With DFT (LDA), we obtain for antimony substituting for lead (Sb_Pb) in PbBrI [Pnma] (on 1 of 8 sublattice sites) a calculated widest gap near the Fermi level of 1.562 eV and a calculated gap between filled and empty levels of 0.260 eV.

With DFT-PBEsol, we obtain for ordered CuGa0.75Al0.25O2 [P-3m1] a shear modulus (Hill average) of 66.86 GPa, a Young's modulus (Hill average) of 177.5 GPa, an elastic constant C11 of 255.4 GPa and an elastic constant C12 of 85.54 GPa.

Calculations on SnSiGe2 [Imm2] with HSEsol yield a calculated band gap of 0.21 eV.

Calculations on the (010) facet of Ba2GeO2S2 [P21/m] (15.3 Å thick layer) with r2SCAN+D3(BJ) yield an electron affinity of 2.41 eV.

With DFT-HSE06, we obtain for a neutral tantalum monovacancy (V_Ta) (site 4 of 5) in Hf2Ta5MoC6 [P1] (28-atom simulation cell) a density of states within about 0.4 eV of the Fermi level of 0.239 states/eV per atom.

Calculations on the (010) facet of Cs2TlAs [Amm2] (5.6 Å thick layer) with DFT-HSE06 yield a surface energy of 0.14 J/m2.

Calculations on fluorine substituting for oxygen (F_O) in MoOBr4 [I4] (on 1 of 5 sublattice sites) with rVV10 yield a substitution energy of -0.50 eV.

Calculations on PdPtSe2O6 [P-1] with mBEEF (remark: doubtful: it includes the strain energy of another functional's geometry) yield a formation energy of -0.73 eV/atom.

Calculations on the (010) facet of Mn5FeCo6 [Cmmm] (17.9 Å thick layer) with MEAM (force field) yield a surface energy of 1.71 J/m2.

Calculations on NiAgCuAl4 [Pm] with EAM (force field) (remark: doubtful: it relaxed to a cell whose proportions differ from the given one's by over 8%) yield a shear modulus (Hill average) of 37.65 GPa, a Young's modulus (Hill average) of 101.5 GPa, a highest zone-centre vibration of the computed cell of 320.0 cm⁻¹, an energy of mixing from Ag2CuAl4 and Ni2CuAl4 in the R3m structure of 11.68 meV/atom, a Poisson's ratio (Hill average) of 0.347 and a longitudinal speed of sound in a polycrystal of 5.548 km/s.

With HISS+SOC, we obtain for MgBeZnTe3 [P3m1] a mean electron effective mass of 0.39 m_e.

With DFT (LDA), we obtain for Ti8InPbSn2 [Imm2] (remark: doubtful: it includes the strain energy of another functional's geometry) an energy of mixing from Ti4PbSn and Ti4InSn in the P-6m2 structure of -3.607 meV/atom.

With DFT (LDA), we obtain for Al substituting for Ga in CoGaSn [F-43m] (1 in 8) (remark: doubtful: it includes the strain energy of another functional's geometry) a substitution energy of -0.28 eV.

With M06-2X, we obtain for Mo substituting for Ag in AgBC4N4 [P-43m] (1 in 4) (remark: doubtful: the run may have ended in a false, metastable or unconverged electronic or spin state) a calculated gap between filled and empty levels of 0.000 eV.

With DFT-r2SCAN, we obtain for antimony substituting for tellurium (Sb_Te) (next to 2 Cd and 2 Zn) in ordered Cd0.5Zn0.5Te [C2] (Sb doping level: 5.56%) a lattice constant a of 6.297 Å, a lattice constant b of 19.17 Å, a lattice constant c of 6.303 Å, a mean distance from the doped site to its 4 nearest neighbours of 2.688 Å and a change in volume per atom of -0.221 %.

Calculations on bismuth substituting for niobium (Bi_Nb) in NbPt2 [Immm] (on 1 of 9 sublattice sites) with DFT-PBEsol yield a substitution energy of 3.19 eV.

With DFT-PBEsol, we obtain for NiAgCu6 [Pm] a density of states within about 0.4 eV of the Fermi level of 0.444 states/eV per atom.

Calculations on a neutral Br vacancy in Cs2Rb2OBr2 [I4/mmm] (35-atom cell, from the pure elements) with DFT-PBEsol yield a formation energy of 4.02 eV.

With DFT-PBEsol, we obtain for the (100) surface of SrAu2Ag2 [I4/mmm] (4.1 Å film) a mean distance to the nearest neighbour of 2.774 Å, a distance between the film's outermost nuclei of 2.191 Å and a shortest distance between two atoms of 2.678 Å.

Calculations on the (010) facet of CsBeBr3 [Cmc21] (21.4 Å thick layer) with DFT-PBEsol yield a surface energy of 0.08 J/m2.

Calculations on a neutral Mg-on-Si antisite in a sheet of MgSnSi2O6 (30-atom cell) with DFT-HSE06 (remark: doubtful) yield an ionization energy of 4.57 eV.

Calculations on ordered FeTe0.25Se0.75S [Cm] with DFT-r2SCAN (remark: doubtful) yield a mean electron effective mass of 1.65 m_e.

With DFT-r2SCAN, we obtain for the (11-20) facet of NaLuPo2 [R-3m] (8.8 Å thick layer) an electron affinity of 3.02 eV.

With DFT-r2SCAN, we obtain for the (11-20) facet of ordered Mg0.25Zn0.75Te [P3m1] (8.7 Å thick layer) a surface energy of 0.28 J/m2.

With MVS, we obtain for the (110) facet of ScZrAl [I4mm] (11.1 Å thick layer) a density of states within about 0.2 eV of the Fermi level of 0.857 states/eV per atom.

Calculations on the (11-20) facet of Hf2CSb [R-3m] (10.1 Å thick layer) with DFT-HSE06 yield a work function of 4.13 eV.

With r2SCAN+rVV10, we obtain for Ba3CaRu2O9 [P63/mmc] (remark: not the ground state; doubtful: it includes the strain energy of another functional's geometry) a formation energy of -2.42 eV/atom.

Calculations on a neutral Mg-on-Zn antisite (site 1 of 3) in MgZn7S8 [P3m1] (32-atom cell, from the pure elements) with PBEsol+D3 yield a formation energy of -1.06 eV.

With HSEsol, we obtain for the (010) facet of ordered Si0.5Sn0.5 [Pnnm] (H-terminated 12.7 Å slab) an ionization energy of 4.78 eV.

With DFT-r2SCAN, we obtain for a neutral oxygen monovacancy (V_O) (site 1 of 3) in layered perovskite K2SrTa2O7 (24-atom cell, chemical potentials of the pure elements) a formation energy of 6.41 eV.

Calculations on a neutral aluminum antisite on the copper site (Al_Cu) in Ti4CuAl [P4/mmm] (24-atom simulation cell) with DFT-r2SCAN yield a mean outward shift of the defect site's first shell of neighbours of 0.031 Å and a largest shift of a host atom of 0.046 Å.

Calculations on a neutral Sr interstitial in SrRu2GeAs [I4mm] (25-atom cell) with HSE03 yield a density of states within about 0.4 eV of the Fermi level of 0.322 states/eV per atom.